Task: estimate the HSEsol result for InAl$_2$As$_2$Sb (space group Cm).
Answer: calculated band gap 1.62 eV

Q: What does GGA-PBEsol give for Cu$_3$AgNb$_4$O$_{12}$ (space group P1)?
A: The excess enthalpy over a mechanical mixture of P21/c CuNbO$_3$ and P21/c AgNbO$_3$ is 14.05 meV/atom.

Task: estimate the AM05 result for SrLa$_4$Te$_5$ (100) (space group I4/mmm) (6.8-Å-thick slab).
Answer: calculated band gap 0.00 eV

Task: estimate the r²SCAN result for Cr$_2$CoB$_2$ (101) (space group P4/mbm) (9.1-Å-thick slab).
Answer: surface energy γ 3.34 J/m²

Q: What does r²SCAN give for a neutral K-on-Rb antisite defect in Cu3KRb2As2 (space group R-3m, No. 166) (relative to the pure elements, supercell of 32 atoms)?
A: The energy of formation is -0.14 eV.

Task: estimate the GGA-PBEsol result for the (110) surface of MnCo2Ga3 (space group P4/mmm) (5.9 Å film).
Answer: work function 4.77 eV

Q: What does HSE give for SrMn$_2$F$_6$ (010) (space group C2/m) (6.1-Å-thick slab) (remark: not the ground state)?
A: The surface energy γ is 0.43 J/m².

Task: estimate the r²SCAN+SOC result for Ba$_3$Sc$_2$Bi$_4$ (110) (space group C2/m) (13.8-Å-thick slab) (remark: doubtful: it includes the strain energy of another functional's geometry).
Answer: surface energy γ 0.53 J/m²

Q: What does rSCAN give for AlGaN$_2$ (11$\bar{2}$0) (space group P3m1) (4.7-Å-thick slab) (remark: doubtful: it includes the strain energy of another functional's geometry)?
A: The surface energy γ is 2.31 J/m².

Q: What does AM05 give for $\mathrm{Sn_{Al}}$ (site 2 of 2) in In$_4$Al$_2$P$_3$As$_3$ (space group R3) (sublattice concentration 1/4)?
A: The calculated width of the largest electronic gap close to E$_F$ is 0.234 eV and the calculated HOMO-LUMO energy gap ΔE$_{HL}$ is 0.000 eV.

Task: estimate the EAM (force field) result for Co$_2$PtNi$_8$ (space group C2/m).
Answer: volume per atom 11.1 Å3/atom

Q: What does PET-OMat-S+D3(BJ) (machine-learned potential) give for Re2SSe2Te (space group P-1)?
A: The Hill-averaged shear modulus G$_H$ is 35.63 GPa, the Hill Young's modulus E$_H$ is 89.19 GPa and the Poisson's ratio (Hill) is 0.252.

Q: What does r²SCAN give for Zr2TiV3N8 (space group Cm)?
A: The volume per atom is 9.9 Å3/atom.

Task: estimate the HSE result for Ti$_2$In$_3$ (100) (space group P4/m) (10.1-Å-thick slab).
Answer: work function 4.14 eV

Q: What does TM give for Ba substituting for Th in Th2Al2C3 (space group Pnnm) (1 in 8)?
A: The electronic density of states near the Fermi level (within about 0.4 eV) is 0.316 states/eV per atom.

Task: estimate the GGA-PBEsol result for $\mathrm{Se_{S}}$ in NbS (space group P$\bar{6}$m2) (dopant: Se, 5.56%).
Answer: electronic density of states near the Fermi level (within about 0.4 eV) 0.582 states/eV per atom